Simulation summary

formula, case, method, remark, quadrupole coupling eQVzz/h of ⁷⁵As [MHz], net spin on the atom (in its Voronoi cell) [electrons]
cubic gallium arsenide, "gallium-on-arsenic antisite defect (GaAs), charge +1, spin 3/2, about Td symmetry, nucleus: As with 4 Ga at 2.45 to 2.46 Å, 6.94 Å from the atom with the most spin, mean of 12 alike", r2SCAN on HSE06 geometries, the ground state is unsure, -1.49, 0.003